[transition-state theory on HSE06-D3(BJ)//r²SCAN+rVV10] hydroxylated hexagonal La2O3(0001), with 10.0 OH per nm², reaction O-Zr(C5H5)(NMe2)2* + H2O → O-Zr(C5H5)(NMe2)(OH)* + HNMe2 (co-reactant's ligand exchange; following O-H* + ZrCp(NMe2)3 → O-Zr(C5H5)(NMe2)2* + HNMe2; the grafted Zr is bonded to one O and one OH of the surface), 1.20 nm² cell (remark: r2SCAN+rVV10 missed its lab check on barriers; the barrier may be largely the molecule's release from another site): log10 of the reaction rate per free site in s⁻¹ from the gas at 1 Torr and 400 °C = 4.9, log10 k (s⁻¹) for barrier crossing from the adsorbed state, 100 °C = 7.1, log10 k (s⁻¹) for barrier crossing from the adsorbed state, 200 °C = 8.4, log10 k (s⁻¹) for barrier crossing from the adsorbed state, 300 °C = 9.3, log10 k (s⁻¹) for barrier crossing from the adsorbed state, 400 °C = 9.9
[RPBE//rev-vdW-DF2] reaction Ru(PhEt)(chd)* → Ru(cyclo[CH2CHCHCHCHCH])(PhEt)* + H* on Ru(0001) precovered with 7.5 CO per nm², 1.59 nm² cell, PhEt: ethylbenzene, chd: 1,3-cyclohexadiene (remark: the top lies below the separated reactants or products): difference in gas-referenced transition-state energy between the covered and clean surfaces (covered − clean) = 0.29 eV
[harmonic transition-state theory on rev-vdW-DF2] loss of one F atom from adsorbed SiClF3 to the surface, forming SiClF2* and F*, on Si-terminated Mo5Si3(110) (remark: this method missed its lab check on barriers; DFT didn't follow the whole path): log10 k_fwd (s⁻¹) at 200 °C = 3.5, log10 k_fwd (s⁻¹) at 300 °C = 4.9, log10 k_fwd (s⁻¹) at 400 °C = 5.9, log10 k_b (s⁻¹ per site, unit coverages) at 300 °C = 0.8, common logarithm of the reaction probability per molecule striking the surface from the gas at 300 °C = -8.7
[r²SCAN+rVV10//rev-vdW-DF2] the reaction Co(CO)4* → Co(CO)3* + CO* on Co/Si-terminated CoSi(100) precovered with 13.7 Si per nm², 1.17 nm² cell (remark: the same calculation in rev-vdW-DF2 missed its lab check on clean surfaces' barriers; the saddle has no imaginary mode on a rigid slab; the surface itself rearranges; the slab's lower magnetic state isn't used): transition-state level on the energy profile, with the gas-phase reactant as zero = -2.11 eV
[ωB97X-D3(BJ)] gas-phase abstraction Mo(PhMe)2 + CH3 → Mo(cyclo[C(CH2)CHCHCHCHCH])(PhMe) + CH4: change in entropy from reactants to products at 298 K and 1 bar = 9.7 J/(mol K), zero-point energy correction to the reaction enthalpy = 6.8 kJ/mol
[PBEsol ΔSCF on r²SCAN+rVV10 geometries] Si(100)-(2×1), with one OH and one H on each dimer, and every OH on the same side of the row, Ga atom (in C2H6Ga; bonded to 2 C, and to 2 O of the surface) of the adsorbed product of the step O-H* + GaMe3 → O-GaMe2* + CH4, coverage 0.85 per nm² (remark: not checked against measurements; the surface is metastable, as it has a lower form; the product may have lower forms): Ga 2p3/2 binding energy shift relative to Ga bonded to 3 C in gas-phase trimethylgallium = -1.36 eV
[RPBE on rescaled r²SCAN geometries] TaN (tantalum(III) nitride) [No. 187], unsupported (10-10) film with a thickness of 3.05 nm, made, 24 atomic layers thick, inequivalent surfaces, Ta termination on top (remark: not checked against measurements): E − E_bulk per atom at 0 K = 0.112 eV per atom, energy relative to bulk, normalised to the nominal surface area (T = 0 K) = 2.51 J m-2
[DFT-HSE06] bixbyite diindium trioxide [No. 206], As on the O site, overall spin moment 0 μB when the defect charge is +5, 1 μB when it is +4, metastable arrangement when it is +5 (remark: it has rearranged away from the named sites; one charge is never the lowest (negative U); an unsure charge correction; such values missed their lab check): E(q = +5, R_eq of q = +4) − E(q = +5, R_eq of q = +5) = 1.64 eV
[r²SCAN + transition-state theory] hydrogen interstitial in a-InGaZnO4, per-site values, averaged (remark: a learned potential made the glass; not checked against measurements; leaves out hops that are too fast for the theory, which lowers the mean): base-10 logarithm of the transition-state-theory rate (per second) of the lowest-barrier proton migration step to another O, q = +1, 400 °C = 8.6
[DD-PBE0 on HSE06 geometries] α-quartz silicon(IV) oxide [No. 154], Ga on the Si site next to Li at an interstitial site, charge -1, spin 1/2, about C1 symmetry, nucleus: Ga with 4 O at 1.85 to 2.11 Å, part of the defect and with the most spin (remark: this charge is never the stable one; the isotropic part lacks core polarization): A_iso(⁶⁹Ga) = 4282 MHz, Ga-69 dipolar hyperfine constant A_dip (A∥ = A_iso + 2A_dip) = 63.3 MHz
[DFT-r2SCAN] ZrC (zirconium(IV) carbide) [No. 225], Ir(i) migration (remark: not checked against measurements): barrier to long-range 3D migration = 1.63 eV, highest saddle-point energy along the Ir diffusion path relative to bulk Ir = 8.60 eV, relative energy of the true interstitial configuration, referenced to the most stable configuration with the atom on a host site = 0.73 eV, interstitial migration energy E_m along a path that never takes a substitutional site = 0.90 eV
[ωB97X-D3(BJ)] product complex of the gas-phase ligand exchange Ga(CH3)3 + Al(N(CH3)2)3 → Ga(N(CH3)2)(CH3)2 + Al(N(CH3)2)2(CH3), spin-zero state: gallium–carbon distance for the bond that the reaction cleaves = 3.90 angstrom, Ga-C Mayer bond order (bond broken by the reaction) = 0.00, aluminum–nitrogen distance for the bond that the reaction cleaves = 1.96 angstrom, Al-N Mayer bond order (bond broken by the reaction) = 0.63, Ga-N bond distance (bond that forms during the reaction) = 2.03 angstrom, MBO of the Ga–N bond that forms in the reaction = 0.58
[optB88-vdW on rev-vdW-DF2 geometries] Al(111) (clean surface), ordered monolayer of the alkyne C10H18 (R-C≡CH → RCC* + ½ H2, R = octyl), surface density 4.15 molecules per nm², 2 in each cell (remark: not checked against measurements; a thicker slab binds a little more weakly): grafting energy per molecule from the vapour onto the ungrafted surface (favourable when negative) = -1.43 eV
[harmonic transition-state theory on optB88-vdW//rev-vdW-DF2] the reaction CH3CHCHCH2* → CH2CHCHCH2* + H* on Ir(100) (remark: the same calculation in rev-vdW-DF2 missed its lab check on barriers): log10 k_fwd (s⁻¹) at 200 °C = 8.6, log10 k_fwd (s⁻¹) at 300 °C = 9.3, log10 k_fwd (s⁻¹) at 400 °C = 9.7, log10 k_b (s⁻¹ per site, unit coverages) at 300 °C = 3.9
[DFT-PBEsol] hydroxylated α-Al2O3(0001), with 15.3 bridging OH per nm², band of the bend of OH bonded to two Al and Hf (the lower in wavenumber of 2 such; 2 modes per cell) at the reacting site after the step O-H* + HfBr4 → O-HfBr3* + HBr, 1.4 nm² cell (remark: not checked against measurements; the product may have lower forms; rough, from few k-points): I_IR per cell (in-plane, x + y) = 720 km/mol
[RPBE ΔSCF on r²SCAN+rVV10 geometries] bare Mo(110), C atom (in C3H11AlN; bonded to 3 H and N; one of 3 alike) of reacted AlH3(NMe3) (split into C3H11AlN (on Mo) and H (on Mo)), coverage 0.89 per nm² (remark: not checked against measurements; other products may be lower; the hole is probably overscreened in this small cell; a charge-transfer final state, so the main line may lie higher): core-level C 1s binding-energy shift (relative to C bonded to 3 H and N in gaseous AlH3(NMe3), after adding the adsorbate-free surface's work function) = -0.18 eV
[rev-vdW-DF2] reaction Cu(iPr-amd)* → Cu* + iPr-amd* on Al-terminated θ-CuAl2(001) precovered with 2.7 CH3CH(CH2)CH3 per nm², 1.83 nm² cell, iPr-amd: N,N'-diisopropylacetamidinate (remark: this method missed its lab check on clean surfaces' barriers; the surface itself rearranges; counts from the reactant's rearranged layer; the search may have missed a lower arrangement of the layer): transition-state level on the energy profile, with the gas-phase reactant as zero = -3.68 eV, difference in gas-referenced transition-state energy between the covered and clean surfaces (covered − clean) = 0.01 eV
[LAK on r²SCAN geometries] am-Ga2O3, Ga atom (neighbours O at 1.81, 1.92, 1.97 and 2.05 Å; H at 1.70 Å; nearest metal Ga at 3.01 Å; 1.7 Å from the defect) at an O vacancy holding one H (charge 0; as H on metal; the missing O was bonded to 3 Ga; nearest metals Ga at 1.9 Å, Ga at 2.2 Å, Ga at 2.3 Å, Ga at 3.0 Å and Ga at 3.5 Å) (remark: not checked against measurements; a learned potential made the glass; the isotropic part lacks core polarization; this form is never the stable one in HSE06): Fermi contact term of the ⁶⁹Ga nucleus = 179 MHz, principal ⁶⁹Ga hyperfine coupling constant of smallest magnitude = 170 MHz, principal value of A(⁶⁹Ga) with the second-largest magnitude = 171 MHz, gallium-69 principal hyperfine parameter A of largest magnitude = 195 MHz
[binary-encounter-Bethe (BEB) theory on G0W0 levels//ωB97X-D3(BJ)] gaseous SnCl2(OH2), name: aquadichlorotin (remark: not checked against measurements): total EI cross section (10 eV) = 0.0376 Å², total EI cross section (12 eV) = 0.655 Å², total EI cross section (15 eV) = 2.79 Å², total EI cross section (20 eV) = 6.07 Å², total EI cross section (30 eV) = 10.3 Å², total EI cross section (50 eV) = 13.3 Å²
[r²SCAN with a full core hole] amorphous In-Zn oxide (In:Zn = 2:1), O atom (neighbours Zn at 1.99 Å (which has 4 O), In at 2.10 Å (5 O), In at 2.15 Å (5 O)), defect-free, quenched sample 1, 1 eV broadening, energy scale calibrated to ZnO's measured peak (remark: not checked against measurements; a learned potential made the glass): absolute height of the 1st of 4 peaks in the oxygen K-edge absorption spectrum = 0.87 Mb, oxygen K-edge photoabsorption cross section at peak 2 of 4 = 0.76 Mb, O K-edge XANES intensity at the top of peak 3 of 4 (as a cross section) = 0.58 Mb, maximum cross-section of the 4th of 4 peaks in the O K-edge absorption spectrum = 0.40 Mb
[BEEF-vdW on rev-vdW-DF2 geometries] Ni(111) (clean surface), ordered monolayer of the alkyne C14H26 (R-C≡CH → RCC* + ½ H2, R = dodecyl) (remark: this kind of calculation missed its lab check): packing density with the lowest energy per molecule among 3.85, 4.81 and 5.5 = 3.85 molecules/nm²
[ωB97X-D3(BJ)] formation of Pt(CH2CHCH2)2(NH2)2 from Pt(CH2CHCH2)2 and N2H4 by gas-phase oxidative addition (remark: spin-contaminated): Δ‡S at 298 K and 1 bar (singlet PES, referenced to separated reactants) = -151.9 J/(mol K), ZPE contribution to ΔH‡ relative to the separated reactants on the singlet surface = -5.7 kJ/mol
[HSE06 on r²SCAN geometries] a-In-Ga-O (cation ratio In:Ga = 1:5), Ga atom (bonded to 4 O; 3.75 Å from the defect) at an O vacancy with one H 3.2 Å away (charge -1; as H on metal; the missing O was bonded to 3 Ga; the metals nearest to the vacant site are Ga at 1.6 Å, In at 1.8 Å, Ga at 2.1 Å, Ga at 3.1 Å and Ga at 3.4 Å) (remark: such values missed their lab check; a learned potential made the glass; metals trap two of the electrons, and in HSE06 such forms are almost never as stable as charge +1; the sign means little, as η is near 1): ⁷¹Ga quadrupolar coupling constant C_Q = 18.3 MHz
[PBEsol ΔSCF on r²SCAN+rVV10 geometries] fluorinated monoclinic HfO2(001), with 7.6 bridging F per nm², surface Hf atom (bonded to 5 O and F, and to 2 F of the adsorbate; 1.4 Å below the adsorbate-free surface's top heavy atom) beside reacted F2 (split into 2 × F (on Hf)), coverage 0.95 per nm² (remark: its lab check passed, but had no case like this; one of several forms of this termination; the surface is metastable, as it has a lower form; other products may be lower; less sure for a transition metal in a compound): Hf 4f7/2 chemical shift referenced to the substrate's own Hf 4f7/2 line = 0.18 eV